Task: estimate the transition-state theory on optB88-vdW//r2SCAN+rVV10 result for HfCl4 adsorbed on a full inhibitor layer of acetic acid (bound by AcOH + OH* → C2H3O2* + H2O; 6.7 per nm²) on amorphous HfO$_{2}$ with 6.7×10¹⁴ OH/cm² (cell footprint 1.19 nm², gas pressure set to 10 Pa) (remark: not checked against measurements; one patch of a glass that a learned potential made; with estimated vibrations).
Answer: log10 of the equilibrium fractional coverage by the intact molecule, ignoring reactions (250 °C) -0.7

Task: estimate the transition-state theory on r2SCAN+rVV10 result for acetylacetone (enol) adsorbed on bare Cu(111) (0.88 nm² cell, gas at 10 Pa).
Answer: log10 of the equilibrium fractional coverage by the intact molecule, ignoring reactions (250 °C) -5.2

Q: What does transition-state theory on r2SCAN+rVV10 give for (cyclopentadienyl)tris(dimethylamido)hafnium adsorbed on a full inhibitor layer of pyridine (bound by pyridine → C5H4N* + ½ H2; 4.7 per nm²) on clean (110) surface of tungsten (cell footprint 1.48 nm², gas pressure set to 10 Pa) (remark: not checked against measurements; with estimated vibrations)?
A: The log10 of the equilibrium fractional coverage by the intact molecule, ignoring reactions (250 °C) is -9.3.

Q: What does transition-state theory on rev-vdW-DF2//r2SCAN+rVV10 give for Ge2H6 adsorbed on a-Si$_{3}$N$_{4}$ slab terminated by NH$_{2}$ (4.3 nm⁻²) and NH (4.3 nm⁻²) (cell footprint 1.16 nm², gas pressure set to 10 Pa) (remark: not checked against measurements; one patch of a glass that a learned potential made; the slab has a lower form)?
A: The log10 of the equilibrium fractional coverage by the intact molecule, ignoring reactions (250 °C) is -8.8.

Q: What does transition-state theory on rev-vdW-DF2//r2SCAN+rVV10 give for tricarbonyl(trimethylenemethane)ruthenium adsorbed on a full inhibitor layer of pivalic acid (bound by tBuCOOH → C5H9O2* + ½ H2; 3.8 per nm²) on clean (0001) surface of ruthenium (cell footprint 1.57 nm², gas pressure set to 10 Pa) (remark: not checked against measurements; with estimated vibrations)?
A: The log10 of the equilibrium fractional coverage by the intact molecule, ignoring reactions (250 °C) is -9.7.

Task: estimate the transition-state theory on HSE06-D3(BJ)//r2SCAN+rVV10 result for tricarbonyl(cycloheptatriene)molybdenum adsorbed on a full inhibitor layer of bis(dimethylamino)dimethylsilane (bound by SiMe2(NMe2)2 + H* → SiC4H12N* + C2H7N; 2.1 per nm²), less one molecule per cell, on amorphous SiO$_{2}$ with 4.1×10¹⁴ OH/cm² (cell footprint 1.45 nm², gas pressure set to 10 Pa) (remark: not checked against measurements; one patch of a glass that a learned potential made; the reference layer relaxed to a lower form; the slab has a lower form; with estimated vibrations).
Answer: log10 of the equilibrium fractional coverage by the intact molecule, ignoring reactions (250 °C) -6.6

Task: estimate the transition-state theory on optB88-vdW//r2SCAN+rVV10 result for bis(2,4-dimethylpentadienyl)ruthenium adsorbed on AlN(0001) with 3/4 ML NH$_{2}$ and 1/4 ML NH$_{3}$ on the top-layer Al atoms (cell footprint 1.00 nm², gas pressure set to 10 Pa) (remark: not checked against measurements; the polar slab has an unscreened field).
Answer: log10 of the equilibrium fractional coverage by the intact molecule, ignoring reactions (250 °C) -5.9

Task: estimate the transition-state theory on optB88-vdW//r2SCAN+rVV10 result for Mo(CO)6 adsorbed on a full inhibitor layer of butylphosphonic acid (bound by BuPO3H2 + OH* → PC4H10O3* + H2O; 5.4 per nm²), less one molecule per cell, on amorphous Al2O3 with 7.2 OH per nm² (1.11 nm² cell, gas at 10 Pa) (remark: not checked against measurements; one patch of a glass that a learned potential made; the reference layer relaxed to a lower form; the slab has a lower form; with estimated vibrations).
Answer: log10 of the equilibrium fractional coverage by the intact molecule, ignoring reactions (250 °C) -5.3

Q: What does transition-state theory on ωB97M-V//r2SCAN+rVV10 give for tetrakis(dimethylamido)hafnium adsorbed on a full inhibitor layer of bis(dimethylamino)dimethylsilane (bound by SiMe2(NMe2)2 + H* → SiC4H12N* + C2H7N; 2.3 per nm²) on hydroxylated monoclinic ZrO$_{2}$($\bar{1}$11) facet bearing 4.5 bridging OH groups per square nanometer (cell footprint 1.33 nm², gas pressure set to 10 Pa) (remark: not checked against measurements; the reference layer relaxed to a lower form; with estimated vibrations)?
A: The log10 of the equilibrium fractional coverage by the intact molecule, ignoring reactions (250 °C) is -9.7.

Q: What does transition-state theory on ωB97M-V//r2SCAN+rVV10 give for H2O adsorbed on a full inhibitor layer of 3-hexyne (bound by hexyne + H* → C6H11*; 2.7 per nm²) on amorphous TiO$_{2}$ with 4.1×10¹⁴ OH/cm² (cell footprint 1.46 nm², gas pressure set to 10 Pa) (remark: r2SCAN+rVV10 missed its lab check on layers' densities and losses; one patch of a glass that a learned potential made)?
A: The log10 of the equilibrium fractional coverage by the intact molecule, ignoring reactions (250 °C) is -4.4.

Q: What does transition-state theory on rev-vdW-DF2//r2SCAN+rVV10 give for MoCl5 adsorbed on a full inhibitor layer of pinacolborane (bound by HBpin → BC6H12O2* + ½ H2; 2.6 per nm²) on clean (110) surface of molybdenum (cell footprint 1.54 nm², gas pressure set to 10 Pa) (remark: not checked against measurements; each molecule is taken to wait as the bound ion; the adsorbed precursor is ionized, so this holds only at about one per cell; with estimated vibrations)?
A: The log10 of the equilibrium fractional coverage by the intact molecule, ignoring reactions (400 °C) is -0.5.

Task: estimate the transition-state theory on rev-vdW-DF2//r2SCAN+rVV10 result for bis(ethylcyclopentadienyl)ruthenium adsorbed on a full inhibitor layer of pyrrole (bound by pyrrole → C4H4N* + ½ H2; 3.9 per nm²) on pristine (100) surface of TiN (cell footprint 1.78 nm², gas pressure set to 10 Pa) (remark: not checked against measurements; the inhibitors move aside, over an unknown barrier; with estimated vibrations).
Answer: log10 of the equilibrium fractional coverage by the intact molecule, ignoring reactions (250 °C) -11.2